DFT results

crystal & symmetry & case & functional & remark & in-plane (⊥ c) lattice thermal conductivity at 300 K [W/m-K] & κ_L ∥ c at 300 K [W/m-K] \\
\hline
rhombohedral GaInZnO₄ & R3m, rhombohedral & Au dopant on an In site (AuIn), ordered cell, neutral defect density 1e20 cm⁻³ & r2SCAN + T-matrix and Boltzmann transport & this method missed its lab check; the real, disordered material conducts heat much less well & 22.9 & 15.3 \\